DFT results

1. Cs4SeF2 (space group Cmcm): HSE06 hybrid DFT calculated minimum vertical gap between the valence and conduction bands 2.97 eV, calculated band gap with SOC 2.92 eV
2. Br6Ca2Pb (space group C2/m): r²SCAN+rVV10 hull distance 13 meV per atom, cohesion energy 3.70 eV atom⁻¹, D_calc 4.25 g/cc, formation energy with SOC -1.837 eV atom⁻¹